Computed values

Q: What does r²SCAN+rVV10 give for a neutral Zn atom on Ga's site in clean GaN(0001) surface with gallium adatoms in a (2×2) arrangement (in-plane supercell area 1.05 nm²) (remark: the polar slab has an unscreened field)?
A: The Bader charge of the Zn atom (in an adatom's place) is 0.03 e, the Bader charge of the Zn atom (in the top atomic layer (a site that bears an adatom)) is 1.01 e, the Bader charge of the Zn atom (in the top atomic layer (a threefold site)) is 1.10 e, the Bader charge of the Zn atom (in the third atomic layer) is 1.10 e and the Bader charge of the Zn atom (in the fifth atomic layer) is 1.11 e.

Q: What does ωB97M-V//ωB97X-D3(BJ) give for the breakup of the free negative ion MoCl2(CO)2⁻ into MoCl(CO)2⁻ and Cl fragments (remark: not checked against measurements)?
A: The D(0 K) is 4.45 eV.

Task: estimate the CCSD(T)//ωB97X-D3(BJ) result for the gas-phase dissociative electron attachment e⁻ + Ta(NH2)4 → Ta(NH2)3⁻ + NH2 (remark: not checked against measurements; spin-contaminated).
Answer: thermochemical reaction threshold ΔE(0 K) 3.80 eV

Q: What does TASK on r²SCAN geometries give for P6_3mc ZnO with a substitutional Sb_Zn concentration of 8.8×10²⁰ cm⁻³ (2.08% of Zn sites) (regular array of uncharged dopant atoms, r2SCAN-optimized cell of the undoped host, site point group 3m, spin-orbit effects omitted) (remark: the same calculation in HSE06 missed its lab check; another form is close in energy, and other methods may prefer it)?
A: The calculated energy gap change due to doping, between the band edges of host character is 0.189 eV.

Q: What does rev-vdW-DF2 give for CCHCHCHCHCO on Rh(111)?
A: The net QTAIM charge on the adsorbate is -0.74 e, the adsorbate-induced work function change, one adsorbate per 1.01 nm² is -0.63 eV and the highest adsorbate normal-mode frequency (harmonic approximation) is 3035 cm^-1.

Q: What does transition-state theory on HSE06-D3(BJ)//r²SCAN+rVV10 give for the reaction O-H* + HfCl4 → O-HfCl3* + HCl at a full inhibitor layer of acetylacetone (enol) (bound by Hacac + OH* → C5H7O2* + H2O; 2.0 per nm²), less one molecule per cell, on amorphous TiO2 with 4.1 OH per nm² (1.46 nm² cell, gas at 10 Pa) (remark: not checked against measurements; one patch of a glass that a learned potential made; with estimated vibrations)?
A: The log10 of the net rate per site in s⁻¹ at 150 °C, for this reaction in the absence of competing ones is 3.1, the log10 of the net rate per site in s⁻¹ at 250 °C, for this reaction in the absence of competing ones is 4.1 and the log10 of the net rate per site in s⁻¹ at 350 °C, for this reaction in the absence of competing ones is 4.1.

Q: What does r²SCAN+rVV10 give for the reaction Sr-O + H2O → Sr-OH + H-O of one molecule with one Sr-O bond in amorphous SrTiO3 network (at one 2.41 Å bond picked for a low product, with the attacked Sr bonded to 7 O, and the leaving O to 1 Ti and 3 Sr at angles of 98°, 112° and 116° to the bond) (remark: barely checked against measurements; a learned potential made the glass; other bonds change too; probably about 0.2 eV too low, to judge by coupled cluster on molecules; the search is unsure in glasses with a metal; the attacked bond doesn't fully break)?
A: The E_TS (vs. free gas + empty glass) is -0.65 eV and the barrier to reaction from the molecule's energetically most favourable state beside the bond is 0.57 eV.

Task: estimate the scalar-relativistic Hartree-Fock result for the Kr + Rh system (two neutral atoms in free space) (zero of energy at infinitely separated atoms, lowest electronic state obtained) (remark: not checked against measurements).
Answer: pair potential V(r) at r = 0.3 Å 9892.3 eV, pair potential V(r) at r = 0.35 Å 6653.8 eV, pair potential V(r) at r = 0.4 Å 4717.1 eV, pair potential V(r) at r = 0.45 Å 3352.0 eV, pair potential V(r) at r = 0.5 Å 2391.5 eV and pair potential V(r) at r = 0.6 Å 1320.4 eV

Q: What does RPBE + Boltzmann transport give for cuprostibite (Cu2Sb) (remark: the same calculation in r2SCAN missed its lab check)?
A: The electron-phonon resistivity at 673 K along [100] is 26.8 μΩ·cm, the ρ_c(673 K), phonon-limited is 31.1 μΩ·cm and the ρ_ph,avg at 673 K (average over directions) is 28.1 μΩ·cm.

Task: estimate the r²SCAN result for oxygen vacancy in amorphous In–Ga–Zn–O (In:Ga:Zn = 3:1:2) (E_F − E_CBM = 0, Δμ = 0 with respect to ½O2) (remark: a learned potential made the glass; not checked against measurements).
Answer: σ over samples of min E_f + E_m (long-range), charge +2 0.23 eV

Task: estimate the optB88-vdW result for CF3COOH on clean C54-TiSi2(001) (molecularly adsorbed at 0.64 per nm²) (remark: not checked against measurements; the thin slab distorts; the surface is metastable, as it has a lower form).
Answer: adsorption energy (negative if bound) -2.51 eV

Q: What does ωB97X-D3(BJ) give for gaseous RhH(EtCp)(NH2)?
A: The permanent dipole moment is 2.37 D.

Task: estimate the CCSD(T)//ωB97X-D3(BJ) result for the dissociative attachment process e + SnFBr2 → Br + SnFBr⁻ in the gas phase (remark: not checked against measurements).
Answer: thermochemical reaction threshold ΔE(0 K) -0.21 eV

Task: estimate the r²SCAN+rVV10 result for a short-circuited MoN(0001)/AlN(0001)/MoN(0001) capacitor with a wurtzite film and Mo-terminated electrodes (t_FE = 8 cation layers, MoN (NiAs type) strained to match the FE, single domain, abrupt metal/FE interfaces) (remark: the same calculation in HSE06 missed its lab check).
Answer: electron Schottky barrier height with polarization pointing away from the interface 2.46 eV, φ_Bn at the interface where P points from the film into the electrode 3.11 eV, p-type SBH (polarization away from the interface) 2.48 eV and hole SBH at the interface on the head side of the polarization vector 1.83 eV

Task: estimate the rev-vdW-DF2 result for Cu in place of one Ir atom 2.2 Å below the Ir(111) surface.
Answer: perpendicular height of copper measured from the outermost atoms of the clean surface -2.24 Å, Cu displacement from the ideal lattice site 0.06 Å, r(Cu–nearest Ir) 2.68 Å, Bader effective charge of Cu 0.37 e and maximum host-atom displacement 0.05 Å

Task: estimate the r²SCAN ΔSCF on r²SCAN+rVV10 geometries result for a C atom (in C3H6O2; bonded to 3 H and C) of reacted EtCOOH (inserted into a surface Si-Si bond) on (2×1)-reconstructed Si(100) surface with one Si–OH and one Si–H per dimer, all Si–OH on the same side of the row (adsorbed at an areal density of 0.85/nm²) (remark: other products may be lower).
Answer: C 1s binding energy (referenced to the vacuum level of the adsorbate-free surface, calibrated to one measured line) 289.32 eV

Q: What does HSE06 give for Cu_i in 4H-SiC (energetically preferred configuration in each charge state) (remark: not checked against measurements)?
A: The min eig(P_ij), elastic dipole tensor, q = +1, E_F − E_VBM = 0 (positive for expansion) is 11.8 eV, the middle principal elastic dipole moment at charge +1, Fermi level at VBM (sign convention: positive expands the crystal) is 16.2 eV and the highest elastic dipole principal value for the defect with charge +1, Fermi level at the top of the valence band (expansion positive) is 16.2 eV.

Q: What does ωB97M-V//PBE0-D3(BJ) give for the gas-phase reaction GaH2Cl → GaH + HCl (remark: not checked against measurements)?
A: The ΔH‡ (298 K), one step is 225.3 kJ mol⁻¹, the ΔG^‡ for one step at 298 K, 1 bar is 222 kJ mol⁻¹, the ΔG^‡ for one step at 500 K, 1 bar is 220 kJ mol⁻¹ and the ΔG^‡ for one step at 700 K, 1 bar is 218 kJ mol⁻¹.

Q: What does B2GP-PLYP-D3(BJ)//ωB97X-D3(BJ) give for the gas-phase ion-pair formation e⁻ + nPrCOOH → CH3CH2CHC(O)OH⁺ (rearranged) + H⁻ + e⁻ (parent molecule: butyric acid) (remark: not checked against measurements)?
A: The thermochemical reaction threshold ΔE(0 K) is 10.03 eV.

Task: estimate the PBE0-D3(BJ)//ωB97X-D3(BJ) result for gaseous NHiPr (name: isopropylaminyl radical) (remark: this method's mean absolute error is over its lab check's limit).
Answer: AEA 0.59 eV

Task: estimate the r²SCAN+rVV10 result for a bilayer of GaSe-type In2SSe (S-In-In-Se from the bottom) on InSe sliding from AbbA BccB to AbbA CaaC stacking (stacking written from the bottom layer up, anion sites capitalized, lattice mismatch fully accommodated by strain) (remark: not checked against measurements).
Answer: interlayer binding energy (in AbbA BccB stacking) 14.94 meV/Å², sliding barrier (out of AbbA BccB stacking) 20.34 meV per unit cell, sliding barrier per area (out of AbbA BccB stacking) 1.493 meV/Å², sliding barrier (out of AbbA CaaC stacking) 19.97 meV per unit cell and peak interlayer shear stress (out of AbbA BccB stacking) 330 MPa

Q: What does scalar-relativistic r²SCAN give for the C + V system (two neutral atoms in free space) (zero of energy at infinitely separated atoms, lowest electronic state obtained) (remark: not checked against measurements; r2SCAN's free V atom has a configuration that isn't the lowest in CCSD(T))?
A: The pair potential V(r) at r = 0.6 Å is 188.7 eV, the pair potential V(r) at r = 0.7 Å is 102.7 eV, the pair potential V(r) at r = 0.8 Å is 55.72 eV, the pair potential V(r) at r = 0.9 Å is 29.98 eV, the pair potential V(r) at r = 1 Å is 15.06 eV and the pair potential V(r) at r = 1.1 Å is 6.515 eV.

Task: estimate the transition-state theory on r²SCAN+rVV10 result for the reaction Hf-O + H2 → Hf-H + H-O of one molecule with one Hf-O bond in amorphous HfO2 network (one representative scissile bond (2 Å), attacked Hf centre bound to 5 O, leaving-group O bound to 4 Hf at 102°, 108° and 123° to the scissile bond) (remark: not checked against measurements; a learned potential made the glass; other bonds change too; may be several orders of magnitude too high; the search is unsure in glasses with a metal; includes the molecule's move from another atom, where it may react more easily; rough, as the saddle's unstable mode wasn't resolved; the attacked bond doesn't fully break; a higher saddle may lie on the way; no tunnelling or back reaction).
Answer: log₁₀ k (k in s⁻¹, from the reactant complex, 25 °C) 0.5

Task: estimate the rev-vdW-DF2 result for a 3-atom Pt cluster on bare MgO(100) (unreacted with the surface) (remark: the same calculation in r2SCAN+rVV10 missed its lab check).
Answer: energy of the heaped or upright form less the flat-lying form -0.89 eV

Task: estimate the HSE06 result for the C_Si–Cu_i pair in α-quartz SiO2 (charge +2, spin 1/2, about C1 symmetry, nucleus: O with 2 Si at 1.65 to 1.68 Å and 1 Cu at 2.14 Å, 2.14 Å from the atom with the most spin).
Answer: principal component of A(¹⁷O) with the smallest absolute value -28.7 MHz, ¹⁷O principal hyperfine coupling constant (middle by magnitude) -28.7 MHz, ¹⁷O HFC principal value A_ii (greatest in magnitude) -64.9 MHz and A_iso^core(¹⁷O) 9.04 MHz

Q: What does rev-vdW-DF2 give for the CH/NiSi(010) adlayer (Ni/Si-terminated substrate, axes b < a < c) (slab cell with a surface area of 1.16 nm²)?
A: The work function Φ at 0.9 nm⁻² is 4.89 eV, the average Bader charge per adsorbate at a coverage of 0.9 nm⁻² is -1.55 e, the work function Φ at 3.5 nm⁻² is 4.52 eV, the average Bader charge per adsorbate at a coverage of 3.5 nm⁻² is -1.59 e, the work function Φ at 5.2 nm⁻² is 4.46 eV and the average Bader charge per adsorbate at a coverage of 5.2 nm⁻² is -1.66 e.

Task: estimate the PBEsol ΔSCF on r²SCAN+rVV10 geometries result for a surface Ru atom (bonded to 9 Ru, and to S of the adsorbate; 0.1 Å above the adsorbate-free surface's top heavy atom; one of 2 alike) beside intact adsorbed H2S on bare (0001)-oriented ruthenium surface (adsorbed at an areal density of 0.99/nm²) (remark: at best metastable, as a reacted form is lower).
Answer: Ru 3d5/2 core-level binding energy (CLBE, Fermi-level reference, aligned to one measured peak) 279.76 eV and XPS chemical shift of Ru 3d5/2 from the substrate component -0.24 eV

Task: estimate the ωB97X-D3(BJ) result for gaseous B(tBu)Cl2⁻ (doublet, anion of: (tert-butyl)dichloroborane).
Answer: ZPE correction 3.453 eV

Q: What does r²SCAN+rVV10 give for the reaction Al* + N2H4(g) → Al(N2H4)* at a top Al atom (originally bonded to 5 F) on α-AlF3(01-12) at the pentacoordinated surface site (1.92 nm² slab cell) (remark: not checked against measurements)?
A: The ΔE of ligand uptake is -2.57 eV.

Q: What does one-shot HSE06 on r²SCAN+rVV10 orbitals and geometries give for a substrate-free ZrO2 film with a thickness of 6 cation layers, cut parallel to the (001) plane of the polar Pca21 crystal (polar axis along c, 4 H2O adsorbed on each surface and 1 H⁺ transferred from the positive to the negative surface per 27 Å² cell) (remark: this method missed its lab check; some molecules are loosely bound and turn easily; sensitive to the arrangement of H; the k-mesh can miss a band edge)?
A: The ionisation potential from the bulk valence band maximum at the positively polarised face is 7.30 eV and the IP (bulk VBM, P⁻ surface) is 7.52 eV.

Q: What does r²SCAN give for a Ga atom (bonded to 5 O; 2.45 Å from the defect) at interstitial H (charge +1; as a hydroxyl; nearest metals Ga at 2.4 Å, Ga at 2.4 Å, Ga at 2.7 Å, Ga at 2.8 Å and Ga at 3.0 Å) in indium gallium oxide (amorphous, 1 In per 2 Ga) (remark: such values missed their lab check; a learned potential made the glass; includes a lasting rearrangement of the glass; the sign means little, as η is near 1)?
A: The nuclear quadrupole coupling constant C_Q of ⁷¹Ga is 10.5 MHz and the η_Q is 0.97.

Task: estimate the scalar-relativistic MP2 result for an isolated pair of neutral Ca and Ti atoms (lowest electronic state found, relative to the separate atoms) (remark: not checked against measurements).
Answer: pair potential V(r) at r = 0.6 Å 536.1 eV, pair potential V(r) at r = 0.7 Å 318.6 eV, pair potential V(r) at r = 0.8 Å 188.3 eV, pair potential V(r) at r = 0.9 Å 119.2 eV, pair potential V(r) at r = 1 Å 79.89 eV and pair potential V(r) at r = 1.1 Å 52.75 eV